When a vacant O site with 2 N occupying 2 adjacent O sites, near the amorphous SiO2/amorphous InGaZnO4 interface (3.3 Å into the amorphous InGaZnO4 from interface 1) is calculated with HISS (remark: one site in one model; the glass itself may hold the carrier; includes a wider rearrangement of the stack; an unsure charge correction; the same calculation in HSE06 missed its lab check), the (+5/0) charge transition level above the VBM of amorphous InGaZnO4 is 2.72 eV. We ran DFT (r2SCAN) on nitrogen on the oxygen site near the interface of a-Al2O3 on a-InGaZnO4 (2.6 Å into the amorphous Al2O3 from interface 2, at a site bonded to 2 Al) (remark: one site in one model; a metastable level in HSE06; the glass itself may hold the carrier; not converged with the cell's size; its depth differs with its charge; the same calculation in HSE06 missed its lab check) and found that its (+2/+1) charge transition level above the VBM of amorphous InGaZnO4 is 0.44 eV.